Computed values

[rev-vdW-DF2] Pt3PdSe8 (R-3m), sheet, 1 layer: electron affinity χ = 4.72 eV
[r2SCAN+D3(BJ)] Zn2PN3 (Cmc21), As substituting for N (next to 1 P), 1 in 18: substitutional energy = 3.54 eV
[r²SCAN] CrV2WN4 (P-6m2), substitutional O on the N site (O_N) (next to 3 V and 3 W), substituted fraction x = 1/16: a = 2.765 Å, c = 10.71 Å, average distance from the dopant site to its 6 nearest neighbors = 2.146 Å, per-atom volume change ΔV/V_0 = 0.227 %
[v2-sregTM] InAl2P3 (P3m1): calculated widest gap in the density of states around E_F = 1.399 eV, calculated HOMO-LUMO gap = 1.399 eV